Computed values

monoclinic Np2BrF6 (C2/m, no. 12)
functional: r2SCAN shifted to the HSE06 gap
ε_inf: 21.3
real part of the complex refractive index at 589 nm: 1.75
long-wavelength Δn: 5.791
birefringence (λ = 589 nm): 0.418
photon energy at which the direct absorption coefficient reaches 1 μm⁻¹: 0.33 eV
theoretical optical absorption onset relative to Eg: 0.07 eV